With PBE, we obtain for a (001) film of AlN3Sc2 (t ≈ 13 Å, outermost Sc atoms replaced with Y) a mean nearest-neighbour distance of 2.105 angstrom, a separation of the outermost nuclei along the surface normal of 11.09 angstrom and a minimum distance d_min from a substitution site to any atom in the rest of the slab of 2.224 angstrom.
Calculations on a (11-20)-oriented surface of rhombohedral sodium yttrium oxide (NaYO2) (space group R-3m) (thickness t = 6.8 Å) with HSE06@PBE yield an electron affinity χ of 1.44 eV.
Calculations on a sheet of Ta2Pt2S6TeSe with LDA yield a density of states N(E) averaged over approximately EF ± 0.4 eV of 0.428 states/eV per atom.
With LDA, we obtain for InTe (space group P63/mmc) a density of states N(E) averaged over approximately EF ± 0.2 eV of 0.359 states/eV per atom.